r2SCAN gives P bound to a monovacancy in aluminium in Fm3̄m, #225 (phosphorus with 12 Al in its first coordination shell) a nearest P–Al separation of 2.81 Å and a distance from P to the nearest ideal Al lattice site (vacant) of 0.00 Å.